First-principles data

MoO2Cl2 adsorbed on a full inhibitor layer of butylphosphonic acid (bound by BuPO3H2 + OH* → PC4H10O3* + H2O; 4.5 per nm²), less one molecule per cell, on hydroxylated (1̄11) surface of monoclinic ZrO₂, with 4.5 bridging OH groups per nm² (supercell area 1.33 nm², p_gas = 10 Pa) was studied in transition-state theory on HSE06-D3(BJ)//r2SCAN+rVV10 (remark: not checked against measurements; the reference layer relaxed to a lower form; with estimated vibrations), where its log10 of the equilibrium fractional coverage by the intact molecule, ignoring reactions (400 °C) equals -7.4.

a two-atom system of uncharged He and Ir in free space (lowest electronic state found, head-on collision, vs. center-of-mass energy) was studied in scalar-relativistic MP2 (remark: not checked against measurements), where its distance of closest approach (at 300 eV) equals 0.4737 Å, its distance of closest approach (at 1000 eV) equals 0.3012 Å and its distance of closest approach (at 3000 eV) equals 0.1847 Å.

An inhibitor layer of butylamine (bound by BuNH2 → C4H10N* + ½ H2) on clean Mo(110) (simulation cell cross-section 1.54 nm²) was studied in optB88-vdW//r2SCAN+rVV10 (remark: r2SCAN+rVV10 missed its lab check on layers' densities and losses), where its reaction energy per added molecule (from 3.9 to 4.6 per nm²) equals -1.68 eV, its reaction energy per added molecule (from 4.6 to 5.2 per nm²) equals -1.14 eV, its reaction energy per added molecule (from 5.2 to 5.9 per nm²) equals -1.37 eV and its reaction energy per added molecule (from 5.9 to 6.5 per nm²) equals 0.18 eV.

Within r2SCAN ΔSCF, a metal with a share of the trapped electrons at an O vacancy holding one H (charge -1; with two electrons trapped on metals) in amorphous phase of In-Ga-Zn-O with 1:1:2 cation stoichiometry (remark: not checked against measurements; a learned potential made the glass; without the cell's charged background, about 0.2 eV higher per unit of positive charge; most sites may ionize in a larger cell; some sites include a lasting rearrangement of the glass; most sites are probably less stable than at charge +1) is found to have a core-level Zn 2p binding-energy shift (relative to its element's mean in the defect-free film, mean over 6 sites where that is Zn) of -0.09 eV, a core-level Zn 2p binding-energy shift (relative to its element's mean in the defect-free film, lowest of 6 sites where that is Zn) of -0.37 eV and a core-level Zn 2p binding-energy shift (relative to its element's mean in the defect-free film, highest of 6 sites where that is Zn) of 0.12 eV.

Within ωB97M-V//r2SCAN+rVV10, the reaction Mg* + 2 F* + 2 Hhfac(g) → Mg vacancy + Mg(hfac)2(g) + 2 HF(g) at a top Mg atom (originally bonded to 5 F) on MgF₂(110) facet (1.58 nm^2 surface supercell) (remark: r2SCAN+rVV10 missed its lab check on which materials etch) is found to have an overall reaction energy per atom removed of 4.08 eV.

Within r2SCAN+SOC + Boltzmann transport with a constant mean free path, tetragonal Ba₃Ir₄Ge₁₆ (I4/mmm) (structure optimized with r2SCAN) (remark: the same calculation in r2SCAN missed its lab check) is found to have an apparent carrier density from the size of the mean Hall coefficient at 295 K of 0.810 ×10²² cm⁻³ and a Hall mobility at 295 K per nm of mean free path of 2.45 cm²/(V s).

Within r²SCAN, an In atom (bonded to 5 O; 2.65 Å from the defect) at an O vacancy (charge +2; the missing O was bonded to 3 In and 1 Zn; nearest metals Zn at 1.9 Å, In at 1.9 Å, In at 2.6 Å, In at 2.9 Å and In at 3.0 Å) in amorphous phase of In-Ga-Zn-O with 3:1:2 cation stoichiometry (remark: such values missed their lab check, which had only other elements; a learned potential made the glass) is found to have a quadrupole coupling C_Q of ¹¹⁵In of 373 MHz and a field-gradient asymmetry η of 0.64.

Within HSE, As_Si in quartz (SiO₂) (P3₂21) (most stable geometry for each charge state) (remark: not checked against measurements) is found to have a relaxation volume (charge +1, Fermi level at the valence band top) of -9.7 Å³, a relaxation volume (charge +1, Fermi level at the conduction band bottom) of 7.1 Å³, a slope of the formation energy with tensile biaxial strain in the (001) plane (charge +1, Fermi level at the valence band top) of 42 meV/%, a slope of the formation energy with tensile strain under uniaxial stress along [100] (charge +1, Fermi level at the valence band top, minimum over orientations) of 15 meV/% and a slope of the formation energy with tensile strain under uniaxial stress along [100] (charge +1, Fermi level at the valence band top, maximum over orientations) of 23 meV/%.